Simulation summary

With r2SCAN+D3, we obtain for amorphous S-Ge-Si (13 at.% Ge and 7 at.% Si, balance S) (remark: a learned potential made the glass) an E_form of -0.228 eV atom⁻¹.

Calculations on amorphous SiON (41.3 at.% Si, 11.2 at.% O and 47.6 at.% N) with DFT (r2SCAN) (remark: a learned potential made the glass) yield a low-frequency dielectric constant of 7.90.

Calculations on Fe-Co-Hf-B glass (13 at.% Co, 13 at.% Hf and 7 at.% B, balance Fe) with DFT (r2SCAN) (remark: a learned potential made the glass) yield a density ρ of 9.140 g/cm³, a ⟨CN⟩ of 12.4, an average bond length d_avg of 2.608 Å and an E_form of 0.0264 eV atom⁻¹.

Calculations on amorphous Zn63W20Ge17 oxide with r2SCAN with HSE06's shift (remark: a learned potential made the glass) yield a calculated Tauc band gap of 4.15 eV and a n (λ = 633 nm) of 1.924.

Calculations on amorphous gallium germanium tungsten oxide (Ga0.5Ge0.3W0.2O1.95) with DFT (r2SCAN) (remark: a learned potential made the glass) yield a low-frequency dielectric constant of 9.99.

With r2SCAN+rVV10, we obtain for amorphous Ta79Pb21 oxide (remark: a learned potential made the glass) a density ρ of 7.859 g/cm³, an E-modulus of 73.2 GPa, a mean cationic coordination number ⟨CN⟩ of 5.75, an average bond length d_avg of 2.099 Å and an E_form of -2.82 eV atom⁻¹.

With DFT (r2SCAN), we obtain for amorphous Si0.308B0.346N0.346:H (48 at.% H, ρ = 2.170 g/cm³) (remark: a learned potential made the glass) a low-frequency dielectric constant of 8.52.

Calculations on amorphous W-B-N (27 at.% B and 10 at.% N, balance W) with DFT (r2SCAN) (remark: a learned potential made the glass) yield a density ρ of 15.81 g/cm³, a ⟨CN⟩ of 10.8, an average bond length d_avg of 2.608 Å and an E_form of 0.0600 eV atom⁻¹.

With r2SCAN+rVV10, we obtain for amorphous tantalum niobium titanium oxide (Ta0.5Nb0.25Ti0.25O2.375) (remark: a learned potential made the glass) a density ρ of 5.849 g/cm³, an E-modulus of 82.4 GPa, a mean cationic coordination number ⟨CN⟩ of 5.59, an average bond length d_avg of 1.945 Å and an E_form of -3.03 eV atom⁻¹.

Calculations on amorphous gallium silicon germanium oxide (Ga0.52Si0.28Ge0.2O1.74) with r2SCAN with HSE06's shift (remark: a learned potential made the glass) yield a n (λ = 633 nm) of 1.713.

Calculations on amorphous Se-Te-As (10 at.% Te and 5 at.% As, balance Se) with DFT (r2SCAN) (remark: a learned potential made the glass) yield a low-frequency dielectric constant of 10.6.

With r2SCAN with HSE06's shift, we obtain for amorphous Te-S-P-Ge (33 at.% S, 15 at.% P and 5 at.% Ge, balance Te) (remark: a learned potential made the glass; this method failed a lab check: Tauc gap, between like materials) a calculated Tauc band gap of 0.817 eV.

Calculations on amorphous silicon magnesium aluminum oxide (Si0.53Mg0.3Al0.17O1.615) with DFT (r2SCAN) (remark: a learned potential made the glass) yield a low-frequency dielectric constant of 6.59.

With r2SCAN with HSE06's shift, we obtain for amorphous Ta50Ba25Bi25 oxide (remark: a learned potential made the glass) a calculated Tauc band gap of 4.17 eV and a n (λ = 633 nm) of 2.068.

Calculations on W-Mo glass (35 at.% Mo, balance W) with DFT (r2SCAN) (remark: a learned potential made the glass) yield a density ρ of 15.56 g/cm³, a ⟨CN⟩ of 12.9, an average bond length d_avg of 2.889 Å and an E_form of 0.388 eV atom⁻¹.

Calculations on amorphous Zr-Ti-O (cation ratio Zr:Ti = 70:30) with r2SCAN+rVV10 (remark: a learned potential made the glass) yield a density ρ of 5.095 g/cm³, an E-modulus of 144 GPa, a mean cationic coordination number ⟨CN⟩ of 6.35, an average bond length d_avg of 2.084 Å and an E_form of -3.56 eV atom⁻¹.